First-principles data

ZnIn6SbO12 (No. 148)
functional: phonons alone in r²SCAN, at 300 K
mean free path of conduction electrons at 300 K with the r2SCAN meta-GGA: 18.5 nm

Tb2ScNi6Al9 (No. 191)
functional: phonons alone in r²SCAN, at 300 K
mean free path of conduction electrons at 300 K with the r2SCAN meta-GGA: 8.8 nm

Sc3ZnAl7Ge (No. 63)
functional: phonons alone in r²SCAN, at 300 K
mean free path of conduction electrons at 300 K with the r2SCAN meta-GGA: 13.4 nm

ScTi4B6C2 (No. 166)
functional: phonons alone in r²SCAN, at 300 K
mean free path of conduction electrons at 300 K with the r2SCAN meta-GGA: 22.9 nm

vanadium diboride (No. 141)
functional: phonons alone in r²SCAN, at 300 K
mean free path of conduction electrons at 300 K with the r2SCAN meta-GGA: 6.0 nm

PrNi5P2 (No. 71)
functional: phonons alone in r²SCAN, at 300 K
mean free path of conduction electrons at 300 K with the r2SCAN meta-GGA: 3.9 nm

Ni7Be4Zn2Si (P4/mmm)
functional: phonons alone in r²SCAN, at 300 K
mean free path of conduction electrons at 300 K with the r2SCAN meta-GGA: 17.8 nm

ReOs3B4 (No. 187)
functional: phonons alone in r²SCAN, at 300 K
mean free path of conduction electrons at 300 K with the r2SCAN meta-GGA: 11.6 nm

Ta2Se (C2/m)
functional: phonons alone in r²SCAN, at 300 K
mean free path of conduction electrons at 300 K with the r2SCAN meta-GGA: 2.9 nm

MgHf3N4 (No. 221)
functional: phonons alone in r²SCAN, at 300 K
mean free path of conduction electrons at 300 K with the r2SCAN meta-GGA: 8.1 nm

CsCl-type MgAg
functional: phonons alone in r²SCAN, at 300 K
mean free path of conduction electrons at 300 K with the r2SCAN meta-GGA: 26.0 nm

Li4B3C5 (No. 194)
functional: phonons alone in r²SCAN, at 300 K
mean free path of conduction electrons at 300 K with the r2SCAN meta-GGA: 41.8 nm

Sc2RhIr (No. 225)
functional: phonons alone in r²SCAN, at 300 K
mean free path of conduction electrons at 300 K with the r2SCAN meta-GGA: 50.9 nm

Li3Pd2 (No. 166)
functional: phonons alone in r²SCAN, at 300 K
mean free path of conduction electrons at 300 K with the r2SCAN meta-GGA: 20.3 nm

LiCu (No. 166)
functional: phonons alone in r²SCAN, at 300 K
mean free path of conduction electrons at 300 K with the r2SCAN meta-GGA: 10.4 nm

NaNiGa2Al4 (No. 123)
functional: phonons alone in r²SCAN, at 300 K
mean free path of conduction electrons at 300 K with the r2SCAN meta-GGA: 13.0 nm

NaC6 (P6/mmm)
functional: phonons alone in r²SCAN, at 300 K
mean free path of conduction electrons at 300 K with the r2SCAN meta-GGA: 14.6 nm

6R-CaSi2 (R-3m)
functional: phonons alone in r²SCAN, at 300 K
mean free path of conduction electrons at 300 K with the r2SCAN meta-GGA: 21.8 nm

Ti5Al2C3 MAX phase
functional: phonons alone in r²SCAN, at 300 K
mean free path of conduction electrons at 300 K with the r2SCAN meta-GGA: 12.2 nm

PdAs3 (No. 204)
functional: phonons alone in r²SCAN, at 300 K
mean free path of conduction electrons at 300 K with the r2SCAN meta-GGA: 4.2 nm

DyPtAl (No. 62)
functional: phonons alone in r²SCAN, at 300 K
mean free path of conduction electrons at 300 K with the r2SCAN meta-GGA: 7.0 nm

Ag6TlSe (No. 63)
functional: phonons alone in r²SCAN, at 300 K
mean free path of conduction electrons at 300 K with the r2SCAN meta-GGA: 20.5 nm

YZrNbB6 (R3m)
functional: phonons alone in r²SCAN, at 300 K
mean free path of conduction electrons at 300 K with the r2SCAN meta-GGA: 35.0 nm

LiRh2As (No. 225)
functional: phonons alone in r²SCAN, at 300 K
mean free path of conduction electrons at 300 K with the r2SCAN meta-GGA: 16.2 nm